Simulation summary

formula, space group, theory, result
In2Se2S3, No. 12, r2SCAN+D3(BJ), m_h* (harmonic average over directions) 0.371 m₀
Mg3CdHf4Pt6, Pm, HSE06, ΔH_f -0.96 eV per atom